Calculated properties

compound	symmetry	system	method	result
HfNb2Al2	P4/mbm	Si at the Al position (Si_Al), site fraction 1/12	HSE06 hybrid DFT	density of states within about 0.4 eV of the Fermi energy 0.439 states/eV per atom
TiPtNi3Al5	P1	neutral Ni vacancy (V_Ni) (next to 8 Al and 4 Ni), supercell size: 30 atoms	r2SCAN meta-GGA	density of states within about 0.4 eV of the Fermi energy 0.456 states/eV per atom
Hf3VC2As2	P3m1	neutral vanadium-on-Hf antisite (site 2 of 3), supercell size: 32 atoms	DFT (PBEsol)	density of states within about 0.4 eV of the Fermi energy 0.427 states/eV per atom
Ta2MoCo8Ni	P3m1	neutral Ni-on-Co antisite (Ni_Co) (next to 7 Co, 1 Mo, 1 Ni and 3 Ta), supercell size: 36 atoms	DFT (PBEsol)	density of states within about 0.4 eV of the Fermi energy 1.315 states/eV per atom; spin polarization near the Fermi level -16.61 %; total spin magnetic moment of the cell 11.43 μB; largest atomic spin magnetic moment 1.036 μB